Computed values

Task: estimate the rVV10 result for S₄SeSn₂TeTi (space group Cm, No. 8).
Answer: volume 25.2 Å3/atom

Q: What does GW (G0W0@r2SCAN) give for GeO₄Ti (space group Pmmm, No. 47)?
A: The computed widest band gap in the vicinity of the Fermi level is 3.307 eV and the computed highest occupied to lowest unoccupied eigenvalue gap is 3.307 eV.